Calculations on the (11-20) facet of V<sub>3</sub>Mo<sub>2</sub> [R-3m, No. 166] (6.3 Å film) with HISS yield an E<sub>vac</sub> − E<sub>F</sub> of 4.8 eV.
With DFT (PBEsol), we obtain for the (110) facet of Ti<sub>2</sub>TaNi [P4/mmm, No. 123] (8.4 Å film) an E<sub>vac</sub> − E<sub>F</sub> of 4.3 eV.
Calculations on the (110) surface of Au5CuBi4 [I4] (18.2 Å film) with DFT (PBEsol) yield an E<sub>vac</sub> − E<sub>F</sub> of 4.3 eV.
With AM05, we obtain for the (11-20) facet of La<sub>2</sub>CuZnSi<sub>2</sub> [P-6m2, No. 187] (4.2 Å film) an E<sub>vac</sub> − E<sub>F</sub> of 2.7 eV.
Calculations on the (100) facet of CaNiO<sub>3</sub> [I4/mcm, No. 140] (5.0 Å film) with r2SCAN meta-GGA yield an E<sub>vac</sub> − E<sub>F</sub> of 6.1 eV.
With DFT (PBEsol), we obtain for the (10-11) facet of Ti<sub>2</sub>In<sub>2</sub>N [R-3m, No. 166] (5.4 Å film) an E<sub>vac</sub> − E<sub>F</sub> of 3.5 eV.
Calculations on a (100) film of YZrAs (about 8 Å thick (on the ordered crystal's own axes)) with MS0 yield an E<sub>vac</sub> − E<sub>F</sub> of 3.6 eV.
With DFT (PBEsol), we obtain for the (110) surface of CuInSn2 [P4/mmm] (9.1 Å film) an E<sub>vac</sub> − E<sub>F</sub> of 4.0 eV.
Calculations on the (001) surface of Sc6Ru5Co [Immm] (6.7 Å film) with r2SCAN meta-GGA yield an E<sub>vac</sub> − E<sub>F</sub> of 4.3 eV.
Calculations on a film, in (100) orientation, of TiPt<sub>8</sub> (about 8 Å thick, with Rh for the outermost Pt) with DFT (PBEsol) yield an E<sub>vac</sub> − E<sub>F</sub> of 4.6 eV.
With r2SCAN meta-GGA, we obtain for the (100) facet of Fe<sub>4</sub>Pt<sub>2</sub>Pd<sub>3</sub> [C2/m, No. 12] (8.0 Å film) an E<sub>vac</sub> − E<sub>F</sub> of 4.4 eV.
With r²SCAN+SOC, we obtain for the (100) facet of MgPtIn [I4mm, No. 107] (12.1 Å film) an E<sub>vac</sub> − E<sub>F</sub> of 4.0 eV.
Calculations on a film, in (10-10) orientation, of HfAgZn (about 13 Å thick (on the ordered crystal's own axes), with Cd for the outermost Ag) with DFT (PBEsol) yield an E<sub>vac</sub> − E<sub>F</sub> of 4.3 eV.
Calculations on the (10-10) surface of V2WB6 [P6/mmm] (18.1 Å film) with DFT-LDA yield an E<sub>vac</sub> − E<sub>F</sub> of 5.5 eV.
Calculations on the (100) facet of Ni<sub>2</sub>HfGe<sub>2</sub> [P4/nmm, No. 129] (5.6 Å film) with r2SCAN meta-GGA yield an E<sub>vac</sub> − E<sub>F</sub> of 4.4 eV.
With HSE06 hybrid DFT, we obtain for the (110) surface of CrIrGa2 [Fm-3m] (4.3 Å film) an E<sub>vac</sub> − E<sub>F</sub> of 4.7 eV.